| compound | space group | case | functional | remark | result | observed |
|---|---|---|---|---|---|---|
| niobium(II) oxide (NbO) | Pm-3m | F_O, substituted fraction x = 1/12 | SevenNet-l3i5 (machine-learned potential) | - | substitution energy 1.20 eV | - |
| (11-20)-oriented BaLa2Co surface | R3m | slab thickness = 4.1 Å | PBEsol | - | density of states within about 0.2 eV of the Fermi level 1.048 states/eV per atom | - |
| InGa3PSb3 | P1 | Ge_Sb (next to 3 Ga and 1 In), substituted fraction x = 1/12 | r2SCAN | - | calculated gap between filled and empty levels 0.000 eV | - |
| Al5InAs6 | P31m | - | HISS | - | calculated band gap 2.56 eV | - |
| B1 gallium mononitride | - | Na_Ga, substituted fraction x = 1/27 | r2SCAN | - | lattice constant a 4.230 Å; mean distance from the doped site to its 6 nearest neighbours 2.255 Å; change in volume per atom 0.907 % | - |
| AuCuAl | Ama2 | - | r²SCAN+D4 | doubtful | density of states within about 0.4 eV of the Fermi level 0.238 states/eV per atom | - |
| Ba2ZnSi3 | Fmmm | neutral Si vacancy (site 2 of 2), 24-atom cell | r²SCAN+SOC | - | density of states within about 0.4 eV of the Fermi level 0.436 states/eV per atom | - |
| TiTa5Pt2 | P-4m2 | - | HSE12s | - | volume 16.9 Å³ per atom | - |
| Sb2AsS2 | C2/m | Al substituting for As, 1 in 6 | HSE06+D3(BJ) | - | substitution energy 0.64 eV | - |
| Nb2Mn3Ge | R-3m | Ta_Nb, 25% Ta substitution | PBEsol | - | density of states within about 0.4 eV of the Fermi level 1.035 states/eV per atom; spin polarisation near the Fermi level 43.69 %; net spin moment of the cell 5.623 μB; largest spin moment on one atom 1.075 μB | - |
| (010)-oriented HgSn3SbAs surface | P2_1/m | slab thickness = 8.2 Å | r²SCAN+D3(BJ)-ATM | - | surface energy 0.47 J/m² | - |
| (110)-oriented Zr2FePd surface | P4/mmm | slab thickness = 9.0 Å | PET-OMat-S (machine-learned potential) | - | surface energy 1.35 J/m² | - |
| Nb2Pt3S6Se4 | P3m1 | Cr_Nb (next to 6 S), substituted fraction x = 1/6 | HSEsol | - | largest spin moment on one atom 2.867 μB | - |
| Zr2VTe6 | - | Vac_Te^0 (next to 1 V and 2 Zr) in a sheet, vs. pure elements, 27 atoms/cell | r2SCAN | - | formation energy 1.64 eV | - |
| (100)-oriented IrCo7Ni2 surface | C2/m | slab thickness = 6.2 Å | PBEsol | - | mean distance to the nearest neighbour 2.394 Å; distance between the film's outermost nuclei 4.874 Å; shortest distance between two atoms 2.370 Å | - |
| Li6S2Se | C2/m | O substituting for S, 1 in 8 | PBEsol | - | substitution energy -0.40 eV | - |
| beta-tantalum heminitride | - | Y_Ta, substituted fraction x = 1/18 | PBEsol | - | density of states within about 0.4 eV of the Fermi level 0.305 states/eV per atom | - |
| indium monoantimonide (InSb) | - | - | r2SCAN | - | lattice constant a 6.558 Å; density 5.572 g/cm³; mean distance to the nearest neighbour 2.840 Å; mean distance from Sb to its 4 nearest neighbours 2.840 Å | a = 6.479 Å (cubic), density 5774 kg/m³ (zincblende, 300 K) |
| TaNb11 | P2/m | - | r2SCAN | - | density of states within about 0.4 eV of the Fermi level 1.366 states/eV per atom | - |
| MnAl3 | P4_2/mnm | - | r²SCAN+rVV10 | - | net magnetic moment 0.25 μB per atom | - |
| (11-20)-oriented HfZrN2 surface | P6_3/mmc | slab thickness = 4.8 Å | r2SCAN | - | mean distance to the nearest neighbour 2.128 Å; distance between the film's outermost nuclei 3.136 Å; shortest distance between two atoms 2.075 Å | - |
| 2H-niobium(IV) sulfide | P6_3/mmc | Ge_S, 6.25% Ge substitution | r²SCAN+rVV10 | - | density of states within about 0.4 eV of the Fermi level 0.461 states/eV per atom | - |
| Mg2Y3 | P4/mmm | - | PET-MAD-S 1.6 (machine-learned potential) | without LO-TO splitting | highest zone-center phonon frequency 227 cm⁻¹ | - |
| (100)-oriented Ag2CuSnTe4 surface | I-42m | slab thickness = 12.2 Å | LDA | - | calculated band gap 0.00 eV | - |